Computed values

## molybdenum (Im-3m), free-standing 1.12 nm thick (110) film, 5 atomic planes, ordered array of 7.1 H adatoms per nm² on the upper surface, at 300 K, current flow in the [1-1-1] direction
PBEsol on rescaled r²SCAN geometries results
remark: not checked against measurements
ballistic conductance per width: 18.0 G₀/nm
ballistic conductance per cross-sectional area: 1.26 ×10¹⁵ S/m²
ratio to the bulk's ballistic conductance per area: 0.976
ratio to the bulk's conductivity (at the same constant relaxation time): 0.674
ratio to the clean film's ballistic conductance (along the same crystal direction): 0.887

## cobalt monosilicide (P213), free-standing 1.31 nm thick (100) film, slab of 24 atomic layers ending in Co/Si on each side, both truncated 0.87 Å above the next Co/Si plane, 300 K, current flow along the in-plane <100> axis of higher conductance
PBEsol + non-self-consistent spin-orbit coupling on rescaled r²SCAN geometries results
remark: not checked against measurements; functionals differ widely on its moments
ballistic conductance per width: 4.76 G₀/nm
ballistic conductance per cross-sectional area: 0.280 ×10¹⁵ S/m²
ratio to the bulk's ballistic conductance per area: 3.77
ratio to the bulk's conductivity (at the same constant relaxation time): 3.16

## tantalum mononitride (P-6m2), free-standing 1.78 nm thick (10-10) film, thickness: 14 atomic layers, surfaces: nonequivalent, top termination: Ta, temperature: 300 K, current direction: [1-210]
PBEsol + non-self-consistent spin-orbit coupling on rescaled r²SCAN geometries results
remark: not checked against measurements
ballistic conductance per width: 9.04 G₀/nm
ballistic conductance per cross-sectional area: 0.395 ×10¹⁵ S/m²
ratio to the bulk's ballistic conductance per area: 20.8
ratio to the bulk's conductivity (at the same constant relaxation time): 22.3

## Ta (Im-3m), free-standing 1.16 nm thick (100) film, 7 atomic layers, 300 K, current along [011]
r2SCAN results
remark: not checked against measurements
ballistic conductance per width (Fermi level shifted by -0.2 eV): 17.3 G₀/nm
ballistic conductance per width (Fermi level shifted by -0.1 eV): 16.4 G₀/nm
ballistic conductance per width (Fermi level shifted by +0.1 eV): 12.7 G₀/nm
ballistic conductance per width (Fermi level shifted by +0.2 eV): 11.9 G₀/nm

## Ir (Fm-3m), free-standing 0.67 nm thick (111) film, 3 atomic layers, with 7.8 H atoms/nm² adsorbed in an ordered layer on the top face, 300 K, current along [10-1]
PBEsol on rescaled r²SCAN geometries results
remark: not checked against measurements
ballistic conductance per width (Fermi level shifted by -0.2 eV): 14.0 G₀/nm
ballistic conductance per width (Fermi level shifted by -0.1 eV): 13.5 G₀/nm
ballistic conductance per width (Fermi level shifted by +0.1 eV): 13.1 G₀/nm
ballistic conductance per width (Fermi level shifted by +0.2 eV): 14.0 G₀/nm

## niobium arsenide (I41md), free-standing 1.77 nm thick (001) film, asymmetric slab of 12 atomic layers, ordered O adlayer (8.3 atoms/nm²) on the Nb-terminated top surface, 300 K, transport along the lower-conductivity in-plane <100> direction
RPBE on rescaled r²SCAN geometries results
remark: not checked against measurements
ballistic conductance per width (Fermi level shifted by -0.2 eV): 7.03 G₀/nm
ballistic conductance per width (Fermi level shifted by -0.1 eV): 6.26 G₀/nm
ballistic conductance per width (Fermi level shifted by +0.1 eV): 4.74 G₀/nm
ballistic conductance per width (Fermi level shifted by +0.2 eV): 5.44 G₀/nm

## elemental silver (Fm-3m), free-standing 4.98 nm thick (111) film, thickness 21 ML, temperature 300 K, current direction [10-1]
RPBE on rescaled r²SCAN geometries results
remark: not checked against measurements
ballistic conductance per width (Fermi level shifted by -0.2 eV): 55.0 G₀/nm
ballistic conductance per width (Fermi level shifted by -0.1 eV): 55.6 G₀/nm
ballistic conductance per width (Fermi level shifted by +0.1 eV): 56.4 G₀/nm
ballistic conductance per width (Fermi level shifted by +0.2 eV): 56.9 G₀/nm

## cobalt aluminide (Pm-3m), free-standing 0.2 nm thick (110) film, 1-atomic-layer slab, [1-10] transport direction, 300 K
r²SCAN on rescaled PBEsol geometries results
remark: not checked against measurements
ballistic conductance per width: 2.87 G₀/nm
ballistic conductance per cross-sectional area: 1.11 ×10¹⁵ S/m²
ratio to the bulk's ballistic conductance per area: 2.94
ratio to the bulk's conductivity (at the same constant relaxation time): 5.99
share of the ballistic conductance in the majority spin channel: 78 %

## molybdenum disilicide (I4/mmm), free-standing 0.68 nm thick (110) film, thickness 3 ML, temperature 300 K, current direction [1-10]
r2SCAN results
remark: not checked against measurements
ballistic conductance per width (Fermi level shifted by -0.2 eV): 5.41 G₀/nm
ballistic conductance per width (Fermi level shifted by -0.1 eV): 5.47 G₀/nm
ballistic conductance per width (Fermi level shifted by +0.1 eV): 5.39 G₀/nm
ballistic conductance per width (Fermi level shifted by +0.2 eV): 4.86 G₀/nm

## nickel monosilicide (Pnma), free-standing 1.67 nm thick (001) film, atomic layers: 24, termination: Si on Ni (both faces), unrelaxed first interlayer spacing: 0.59 Å, temperature: 300 K, current direction: [010]
RPBE on rescaled r²SCAN geometries results
remark: not checked against measurements; a slightly lower magnetic state may exist
ballistic conductance per width: 11.5 G₀/nm
ballistic conductance per cross-sectional area: 0.524 ×10¹⁵ S/m²
ratio to the bulk's ballistic conductance per area: 0.931
ratio to the bulk's conductivity (at the same constant relaxation time): 0.771

## tungsten (Im-3m), free-standing 0.46 nm thick (111) film, thickness 5 ML, temperature 300 K, current direction [10-1]
RPBE on rescaled r²SCAN geometries results
remark: not checked against measurements; very sensitive to the Fermi level
ballistic conductance per width (Fermi level shifted by -0.2 eV): 4.29 G₀/nm
ballistic conductance per width (Fermi level shifted by -0.1 eV): 4.06 G₀/nm
ballistic conductance per width (Fermi level shifted by +0.1 eV): 1.44 G₀/nm
ballistic conductance per width (Fermi level shifted by +0.2 eV): 2.42 G₀/nm

## ruthenium metal (P63/mmc), free-standing 1.71 nm thick (0001) film, 8 atomic planes, ordered array of 7.9 F adatoms per nm² on the upper surface, at 300 K, current flow in the [11-20] direction
RPBE on rescaled r²SCAN geometries results
remark: not checked against measurements
ballistic conductance per width (Fermi level shifted by -0.2 eV): 27.6 G₀/nm
ballistic conductance per width (Fermi level shifted by -0.1 eV): 28.4 G₀/nm
ballistic conductance per width (Fermi level shifted by +0.1 eV): 28.9 G₀/nm
ballistic conductance per width (Fermi level shifted by +0.2 eV): 30.8 G₀/nm

## Ni2Si (Pnma), free-standing 0.49 nm thick (100) film, 12 atomic layers, both faces Ni-terminated and cut 0.63 Å above the next Ni layer, 300 K, current along [010]
RPBE on rescaled r²SCAN geometries results
remark: not checked against measurements
ballistic conductance per width (Fermi level shifted by -0.2 eV): 5.95 G₀/nm
ballistic conductance per width (Fermi level shifted by -0.1 eV): 5.03 G₀/nm
ballistic conductance per width (Fermi level shifted by +0.1 eV): 4.93 G₀/nm
ballistic conductance per width (Fermi level shifted by +0.2 eV): 4.92 G₀/nm

## molybdenum phosphide (P-6m2), free-standing 0.8 nm thick (0001) film, thickness 5 atomic layers, two Mo-terminated surfaces, plus an ordered top-side F adlayer, areal density 5.5 at./nm², T = 300 K, I ∥ [1-100]
PBEsol on rescaled r²SCAN geometries results
remark: not checked against measurements
ballistic conductance per width (Fermi level shifted by -0.2 eV): 8.77 G₀/nm
ballistic conductance per width (Fermi level shifted by -0.1 eV): 7.58 G₀/nm
ballistic conductance per width (Fermi level shifted by +0.1 eV): 6.52 G₀/nm
ballistic conductance per width (Fermi level shifted by +0.2 eV): 5.97 G₀/nm

## Os (P63/mmc), free-standing 1.73 nm thick (0001) film, 8 atomic layers, 300 K, current along [1-100]
RPBE on rescaled r²SCAN geometries results
remark: not checked against measurements
ballistic conductance per width (Fermi level shifted by -0.2 eV): 27.5 G₀/nm
ballistic conductance per width (Fermi level shifted by -0.1 eV): 28.7 G₀/nm
ballistic conductance per width (Fermi level shifted by +0.1 eV): 29.6 G₀/nm
ballistic conductance per width (Fermi level shifted by +0.2 eV): 29.9 G₀/nm

## copper (Fm-3m), free-standing 3.1 nm thick (111) film, 15 atomic planes, ordered array of 9 F adatoms per nm² on the upper surface, at 300 K, current flow in the [1-21] direction
r2SCAN results
remark: not checked against measurements
ballistic conductance per width (Fermi level shifted by -0.2 eV): 38.6 G₀/nm
ballistic conductance per width (Fermi level shifted by -0.1 eV): 39.5 G₀/nm
ballistic conductance per width (Fermi level shifted by +0.1 eV): 38.4 G₀/nm
ballistic conductance per width (Fermi level shifted by +0.2 eV): 38.6 G₀/nm

## ruthenium aluminide (Pm-3m), free-standing 0.75 nm thick (100) film, thickness 5 atomic layers, two Al-terminated surfaces, plus an ordered top-side N adlayer, areal density 5.6 at./nm², T = 300 K, I ∥ [010]
PBEsol on rescaled r²SCAN geometries results
remark: not checked against measurements
ballistic conductance per width: 6.72 G₀/nm
ballistic conductance per cross-sectional area: 0.700 ×10¹⁵ S/m²
ratio to the bulk's ballistic conductance per area: 0.547
ratio to the bulk's conductivity (at the same constant relaxation time): 0.537
ratio to the clean film's ballistic conductance (along the same crystal direction): 1.37

## platinum silicide (Pnma), free-standing 0.54 nm thick (010) film, thickness 3 ML, temperature 300 K, current direction [001]
RPBE on rescaled r²SCAN geometries results
remark: not checked against measurements
ballistic conductance per width (Fermi level shifted by -0.2 eV): 3.57 G₀/nm
ballistic conductance per width (Fermi level shifted by -0.1 eV): 3.44 G₀/nm
ballistic conductance per width (Fermi level shifted by +0.1 eV): 2.98 G₀/nm
ballistic conductance per width (Fermi level shifted by +0.2 eV): 3.11 G₀/nm

## IrAl (Pm-3m), free-standing 1.06 nm thick (110) film, 5 atomic planes, ordered array of 7.9 N adatoms per nm² on the upper surface, at 300 K, current flow in the [001] direction
PBEsol + non-self-consistent spin-orbit coupling on rescaled r²SCAN geometries results
remark: not checked against measurements
ballistic conductance per width (Fermi level shifted by -0.2 eV): 10.6 G₀/nm
ballistic conductance per width (Fermi level shifted by -0.1 eV): 9.97 G₀/nm
ballistic conductance per width (Fermi level shifted by +0.1 eV): 8.45 G₀/nm
ballistic conductance per width (Fermi level shifted by +0.2 eV): 8.33 G₀/nm

## titanium disilicide (Fddd), free-standing 1.7 nm thick (001) film, axes chosen so that a < b < c, 8-atomic-layer slab, ordered fluorine overlayer on the upper surface, coverage 5.1 atoms nm⁻², 300 K, current in the [100] direction
RPBE on rescaled r²SCAN geometries results
remark: not checked against measurements
ballistic conductance per width (Fermi level shifted by -0.2 eV): 12.1 G₀/nm
ballistic conductance per width (Fermi level shifted by -0.1 eV): 10.7 G₀/nm
ballistic conductance per width (Fermi level shifted by +0.1 eV): 10.2 G₀/nm
ballistic conductance per width (Fermi level shifted by +0.2 eV): 10.9 G₀/nm

## Nb (Im-3m), free-standing 0.94 nm thick (110) film, 4 atomic layers, 300 K, current along [001]
RPBE on rescaled r²SCAN geometries results
remark: not checked against measurements
ballistic conductance per width: 19.8 G₀/nm
ballistic conductance per cross-sectional area: 1.62 ×10¹⁵ S/m²
ratio to the bulk's ballistic conductance per area: 0.856
ratio to the bulk's conductivity (at the same constant relaxation time): 0.793

## Ru2Si (Pnma), free-standing 0.44 nm thick (100) film, atomic layers: 10, termination: Ru on Si (both faces), unrelaxed first interlayer spacing: 0.18 Å, temperature: 300 K, current direction: [010]
PBEsol + non-self-consistent spin-orbit coupling on rescaled r²SCAN geometries results
remark: not checked against measurements; functionals differ widely on its moments
ballistic conductance per width (Fermi level shifted by -0.2 eV): 5.36 G₀/nm
ballistic conductance per width (Fermi level shifted by -0.1 eV): 5.04 G₀/nm
ballistic conductance per width (Fermi level shifted by +0.1 eV): 4.31 G₀/nm
ballistic conductance per width (Fermi level shifted by +0.2 eV): 3.38 G₀/nm

## RuSi (Pm-3m), free-standing 0.42 nm thick (111) film, 5 atomic layers, both faces Si-terminated, 300 K, current along [1-21]
PBEsol on rescaled r²SCAN geometries results
remark: not checked against measurements
ballistic conductance per width: 4.88 G₀/nm
ballistic conductance per cross-sectional area: 0.900 ×10¹⁵ S/m²
ratio to the bulk's ballistic conductance per area: 1.98
ratio to the bulk's conductivity (at the same constant relaxation time): 1.21

## nickel disilicide (Fm-3m), free-standing 0.62 nm thick (111) film, 6-atomic-layer slab, both surfaces Si-terminated, unrelaxed spacing of 0.78 Å to the subsurface Ni layer, ordered N adlayer (8 atoms/nm²) on the top surface, T = 300 K, transport along [1-21]
PBEsol on rescaled r²SCAN geometries results
remark: not checked against measurements
ballistic conductance per width (Fermi level shifted by -0.2 eV): 5.14 G₀/nm
ballistic conductance per width (Fermi level shifted by -0.1 eV): 4.67 G₀/nm
ballistic conductance per width (Fermi level shifted by +0.1 eV): 4.30 G₀/nm
ballistic conductance per width (Fermi level shifted by +0.2 eV): 4.12 G₀/nm